First-principles data

Task: estimate the r²SCAN+rVV10 result for a neutral N vacancy in C12H8CdN8S2 (space group P-1) (site 2i at 0.19 0.25 0.61, N-rich).
Answer: formation energy 2.33 eV

Task: estimate the r2SCAN result for the neutral V_Sr defect in rhombohedral Sr6YRhB6O18 (space group R-3, no. 148) (Sr-rich conditions).
Answer: formation energy 8.63 eV

Task: estimate the r²SCAN+rVV10 result for the neutral V_S defect in monoclinic Bi6AgS9 (space group C2/m, no. 12) (4i, frac. coords. 0.28 0 0.62, μ_S at the S-rich limit) (remark: ends as Bi on S's site beside a vacancy of Bi).
Answer: formation energy 0.37 eV

Q: What does r²SCAN+rVV10 give for a neutral Te vacancy in Tl9SmTe6 (space group I4/m) (site 8h at 0.17 0.65 0, Te-rich)?
A: The formation energy is 2.65 eV.

Task: estimate the r2SCAN result for the neutral V_Te defect in kotulskite (PdTe) (space group P6_3/mmc, no. 194) (Te-rich conditions).
Answer: formation energy 1.18 eV

Q: What does r²SCAN+rVV10 give for the neutral V_Cd defect in tetragonal ordered Mg0.5Cd0.5Te (space group I-42d, no. 122) (Cd-rich conditions)?
A: The formation energy is 3.37 eV.

Task: estimate the r²SCAN+rVV10 result for the neutral V_Te defect in cubic ordered CdTe0.75Se0.25 (space group P-43m, no. 215) (Te-rich conditions).
Answer: formation energy 2.80 eV

Q: What does r2SCAN give for the neutral V_W defect in orthorhombic Mn2WB4 (space group Immm, no. 71) (W-rich conditions)?
A: The formation energy is 0.24 eV.

Q: What does r2SCAN give for the neutral V_O defect in orthorhombic Ag2SiO3 (space group P2_12_12_1, no. 19) (lattice site 4a (0.1 0.94 0.96), μ_O at the O-rich limit)?
A: The formation energy is 3.59 eV.

Task: estimate the r2SCAN result for the neutral V_La defect in tetragonal Pd2LaSi2 (space group I4/mmm, no. 139) (La-rich conditions).
Answer: formation energy 4.89 eV

Task: estimate the r2SCAN result for the neutral V_Si defect in alpha-Ir2NdSi2 (Si-rich conditions).
Answer: formation energy 3.35 eV

Task: estimate the r2SCAN result for a neutral P vacancy in Cu2UO2(PO4)2 (space group C2/m) (P-rich).
Answer: formation energy 12.29 eV